First-principles data

| compound | symmetry | case | theory | cell volume per atom [A^3/atom] |
|---|---|---|---|---|
| Sn4SiGe3 | P3m1 | +3% biaxial strain in the (0001) plane | DFT (PBE) | 31.0 |